First-principles data

According to revTPSS, monoclinic scandium(III) telluride (space group P2_1/m) (remark: doubtful: it includes the strain energy of another functional's geometry) has an energy of formation of -1.28 eV per atom.